With DFT (r2SCAN), we obtain for Se incorporated on the S sublattice (SeS) (site 3 of 4) in TaNb2ReS8 in Imm2 (sublattice concentration 1/16) (remark: doubtful: the cells may differ in a second way, such as a distortion that only some of them made, so their differences needn't come from the stated change) a D(E) averaged from about 0.4 eV below to about 0.4 eV above E_F of 0.346 states/eV per atom.